Computed values

| Crystal | Symmetry | Case | Method | γ<sub>surf</sub> [J m⁻²] | experiment |
|---|---|---|---|---|---|
| α-elemental tantalum(001) slab | - | 14.8 Å film | r2SCAN+SOC | 2.69 | Ta (Im-3m): mean surface energy = 2.5 J/m² (solid-vapor, at the melting point) |
| Nb<sub>2</sub>WTiC<sub>4</sub>(11-20) slab | R3m, #160 | 4.6 Å film | DFT (r2SCAN) | 3.29 | - |